Simulation summary

Task: estimate the r2SCAN result for Y3AgAl8 [R3m].
Answer: ε$_{1}$ at 633 nm -2.5 and absorptive part ε$_{2}$ of the complex permittivity for 633 nm light 33

Task: estimate the r2SCAN result for orthorhombic Zr$_{3}$S [Cmcm].
Answer: Zr 4d PDOS at E$_{F}$ (states/eV/Zr atom) 0.59 and S 3p PDOS at E$_{F}$ (states/eV/S atom) 0.033

Q: What does r2SCAN give for cubic CrRh$_{3}$ [Pm$\bar{3}$m]?
A: The number of electrons in occupied 3d states per Cr atom is 4.9, the barycentre of the filled part of the Cr 3d band referenced to the Fermi energy is -2.39 eV, the number of electrons in occupied 4d states per Rh atom is 8.2 and the barycentre of the filled part of the Rh 4d band referenced to the Fermi energy is -3.07 eV.

Task: estimate the r2SCAN result for monoclinic Hf$_{2}$CoIn [C2/m].
Answer: number of electrons in occupied 5p states per In atom 2.3 and barycentre of the filled part of the In 5p band referenced to the Fermi energy -2.80 eV